formula & space group & method & effective mass of electrons [m_0] \\
\hline
MgHg2Zn2Te5 & I-4m2, tetragonal & r²SCAN & 0.08 \\
Mg4Ga2BiSbN8 & Pm & GLLB-SC & 0.20 \\
NaIBr2 & P63/mmc & SCAN+rVV10 & 0.45 \\
Cs2TeI4 & I4/mmm & PBEsol+D3(BJ) & 0.61 \\